DFT results

Q: What does DFT-r2SCAN give for Rh2Ga3 (P-3m1)?
A: The free-carrier plasma energy without interband screening is 5.98 eV, the minimum unscreened plasma energy over polarizations is 5.39 eV, the lowest plasmon energy is 15.01 eV, the solar absorptance αs (opaque) is 39 %, the luminous transmittance of a 10 nm thick film is 32 % and the hyperbolic bandwidth is 0.00 eV.

Q: What does r2SCAN+rVV10 give for C6H8CdClO3P (C2/c)?
A: The number of electrons in occupied 4d states per Cd atom is 10, the Cd 4d-band center vs. VBM (occupied states) is -6.71 eV, the number of electrons in occupied 1s states per H atom is 0.7, the H 1s-band center vs. VBM (occupied states) is -5.32 eV, the number of electrons in occupied 2p states per C atom is 2.9 and the C 2p-band center vs. VBM (occupied states) is -3.93 eV.

Q: What does r2SCAN+SOC give for beta-mercurous molybdate (P2_1/c)?
A: The valence-band spin splitting is 0.00 meV, the valence-band spin-splitting constant is 0.00 eV Å, the energy separation of the spin-split conduction bands is 0.00 meV and the coefficient α of the linear-in-k spin splitting in the conduction band is 0.00 eV Å.

Q: What does DFT-r2SCAN give for CuPdO3 (P-1)?
A: The minimum Cu–O interatomic distance is 1.90 Å and the minimum Pd–O interatomic distance is 1.99 Å.

Q: What does r2SCAN+rVV10 give for C12H8MnN4S2 (C2/c)?
A: The largest local spin moment inside an integration sphere is 4.02 μ_B.

Q: What does DFT-r2SCAN give for Ag2Ga10Sn (Fmmm)?
A: The DOS(EF) (with SOC) is 0.34 per eV per atom.

Q: What does DFT-r2SCAN give for SrNi5Sn3 (Cmcm)?
A: The hyperbolic bandwidth is 0.00 eV and the avg. Im ε_inter for λ from 800 to 2500 nm is 39.

Q: What does DFT-r2SCAN give for BaTaF7 (P2_1/c)?
A: The distance to the convex hull is 63 meV/atom, the atomisation energy per atom is 5.58 eV/atom, the mass per unit volume is 4.96 g/cm³ and the SOC-corrected formation energy is -3.786 eV/atom.